an O vacancy near the interface of Al2O3 on Si(001) (1.4 Å into the amorphous Al2O3 from interface 1, the upper (001) face of Si against Al2O3, at a site bonded to 2 Al + 1 Si) was studied in HSE (remark: one site in one model; a lower structure may be missing; this method missed its lab check), where its E(+2/+1) − EV, with EV of Si equals 0.00 eV, its EC − Et (+2/+1, Si) equals 1.13 eV, its ε(+2/+1) − E_VBM, a-Al2O3 equals 2.30 eV and its depth of the (+2/+1) defect level below the conduction band edge of amorphous Al2O3 equals 3.14 eV.

vacant O site near the junction of HfSiO4 with the (001) surface of Si (5.7 Å into the amorphous HfSiO4 from interface 2, the lower (001) face of Si against HfSiO4, at a site bonded to 2 Si) was studied in HISS (remark: one site in one model; one charge is only metastable; the same calculation in HSE06 missed its lab check), where its E(+1/0) − EV, with EV of Si equals -0.70 eV.

vacant O site near the junction of SiO2 with the (111) surface of Si (1.0 Å into the amorphous SiO2 from interface 2, at a site bonded to 2 Si) was studied in r²SCAN (remark: one site in one model; one charge is only metastable; not converged with the cell's size; the same calculation in HSE06 missed its lab check), where its E(+2/+1) − EV, with EV of Si equals -0.30 eV and its E(+2/0) − EV, with EV of Si equals -1.35 eV.

a twofold-coordinated N with a dangling bond (bonded to two Si) near the Si3N4/Si(001) interface (0.1 Å into the Si from interface 2) was studied in HSE (remark: one site in one model; this method failed its lab check), where its E(0/-1) − EV, with EV of Si equals 0.11 eV.

a regular Si-Si bond with added F near the interface of Si4O5N2 on Si(001) (1.0 Å into the Si from interface 1) was studied in HSE (remark: one site in one model; the defect moves or rebonds away from this site; this method missed its lab check), where its E(+1/0) − EV, with EV of Si equals 1.05 eV and its E(0/-1) − EV, with EV of Si equals 1.06 eV.

Within HSE, a Si dangling bond (backed by two Si and one O) with Sb in place of the Si near the interface of HfO2 on Si(001) (0.5 Å into the Si from interface 1, the upper (001) face of Si against HfO2) (remark: one site in one model; one charge is only metastable; this method missed its lab check) is found to have an E(0/-1) − EV, with EV of Si of 1.21 eV and an E(0/-2) − EV, with EV of Si of 1.17 eV.

Within TASK, vacant O site near the junction of Si2N2O with the (001) surface of Si (2.8 Å into the amorphous Si2N2O from interface 2, at a site bonded to 2 Si) (remark: one site in one model; a metastable level in HSE06; the same calculation in HSE06 missed its lab check) is found to have an E(+2/+1) − EV, with EV of Si of 0.54 eV.

Within r²SCAN, interstitial H near the interfaces of Hf0.5Zr0.5O2 over SiO2 on Si(001) (6.5 Å into the Si from interface 1, the upper (001) face of Si against SiO2, bonded to 2 Si at charge +1, bonded to 1 Si at charge -1) (remark: one site in one model; its depth differs with its charge; the same calculation in HSE06 missed its lab check) is found to have an E(+1/-1) − EV, with EV of Si of 0.56 eV.